First-principles data

C₄Ge₂Sn₃Ti₃ [P3m1], under 1 GPa by HSE => near-Fermi-level density of states (DOS, window half-width ≈ 0.4 eV) 0.332 states/eV per atom
Al₅Ga₃N₇P [P3m1] by BEEF-vdW => near-Fermi-level density of states (DOS, window half-width ≈ 0.4 eV) 0.057 states/eV per atom
CuP₃SiSn [Cm] by r²SCAN => near-Fermi-level density of states (DOS, window half-width ≈ 0.4 eV) 0.130 states/eV per atom
Co₅Mo₂Ni₄W [Pmm2] by r²SCAN => near-Fermi-level density of states (DOS, window half-width ≈ 0.4 eV) 1.082 states/eV per atom
Fe₃Ga₃HfRh₃Ti₂ [Imm2] by r²SCAN => near-Fermi-level density of states (DOS, window half-width ≈ 0.4 eV) 0.257 states/eV per atom
MoNb₃W₄ [I4/mmm] by GGA-PBEsol => near-Fermi-level density of states (DOS, window half-width ≈ 0.4 eV) 0.517 states/eV per atom
Lu₅Ni₂Ru₄Y [I4/mmm], under 1.5 GPa by HSE => near-Fermi-level density of states (DOS, window half-width ≈ 0.4 eV) 0.358 states/eV per atom
WTiSi2C4 [P3m1], P3m1 order with 30% unlike pairs by WC (remark: doubtful: the average over energy may be far from the value at the Fermi level itself, and can even change the other way) => near-Fermi-level density of states (DOS, window half-width ≈ 0.4 eV) 0.332 states/eV per atom